r2SCAN predicts that Y3Pd20P6 (Fm-3m) has an electrons per atom (filled shells, Y 4d) of 1.8, a band centre from the Fermi level (filled shells, Y 4d) of -3.21 eV, an electrons per atom (filled shells, Pd 4d) of 9.2, a band centre from the Fermi level (filled shells, Pd 4d) of -3.50 eV, an electrons per atom (filled shells, P 3p) of 3.5 and a band centre from the Fermi level (filled shells, P 3p) of -5.55 eV.
r2SCAN+rVV10 gives C8H6Br2Cu2N4 (P21/c) a quadrupole coupling size (Br) of 89.2 MHz and a highest NQR line (Br) of 45.3 MHz.
r2SCAN gives LaAg3Al2 (P6/mmm) an elastic constant (C11) of 108 GPa, an elastic constant (C12) of 77.8 GPa, an elastic constant (C13) of 68.9 GPa, an elastic constant (C33) of 150 GPa and an elastic constant (C44) of 45.5 GPa.
r2SCAN gives Y2CdGe2 (P4/mbm) an interband ε2 (3 eV) of 20 and an interband ε2 (5 eV) of 7.8.